First-principles data

ordered Sn0.75Ge0.25Br2 [R-3m] was studied in r2SCAN+rVV10, where its monolayer electron affinity equals 4.14 eV, its geometric thickness of one layer (without vdW radii) equals 3.45 Å, its lattice strain on going from bulk to free-standing monolayer equals -0.4 %, its layer-to-layer distance in the crystal equals 6.35 Å and its min. interlayer contact length equals 3.81 Å.
C7H7CoNO6 [C2/c] was studied in r2SCAN+rVV10, where its monolayer electron affinity equals 2.74 eV, its net magnetic moment of the monolayer equals 3 μB per formula unit, its geometric thickness of one layer (without vdW radii) equals 4.65 Å, its layer-to-layer distance in the crystal equals 3.47 Å and its min. interlayer contact length equals 1.74 Å.
LiYBr4 [P2/m] was studied in r2SCAN+rVV10, where its monolayer electron affinity equals 3.88 eV, its geometric thickness of one layer (without vdW radii) equals 3.23 Å, its layer-to-layer distance in the crystal equals 6.28 Å and its min. interlayer contact length equals 3.92 Å.
Within r2SCAN+rVV10, GaTe [P-6m2] is found to have a monolayer electron affinity of 3.69 eV, a geometric thickness of one layer (without vdW radii) of 4.95 Å, a lattice strain on going from bulk to free-standing monolayer of -0.2 %, a layer-to-layer distance in the crystal of 8.46 Å and a min. interlayer contact length of 4.23 Å.
TlTaOBr4 [C2] was studied in r2SCAN+rVV10, where its monolayer electron affinity equals 5.03 eV, its geometric thickness of one layer (without vdW radii) equals 3.62 Å, its layer-to-layer distance in the crystal equals 6.27 Å and its min. interlayer contact length equals 3.73 Å.
Within r2SCAN+rVV10, Bi2OSe2 [P4/nmm] is found to have a monolayer electron affinity of 4.14 eV, a geometric thickness of one layer (without vdW radii) of 11.82 Å, a lattice strain on going from bulk to free-standing monolayer of -0.5 %, a layer-to-layer distance in the crystal of 14.62 Å and a min. interlayer contact length of 3.46 Å.
Gd(OH)2I [P21/m] was studied in r2SCAN+rVV10, where its monolayer electron affinity equals 3.49 eV, its geometric thickness of one layer (without vdW radii) equals 6.17 Å, its layer-to-layer distance in the crystal equals 7.02 Å and its min. interlayer contact length equals 2.85 Å.
NaBiGeS3 [P21/m] was studied in r2SCAN+rVV10, where its monolayer electron affinity equals 3.65 eV, its geometric thickness of one layer (without vdW radii) equals 9.85 Å, its layer-to-layer distance in the crystal equals 10.94 Å and its min. interlayer contact length equals 2.93 Å.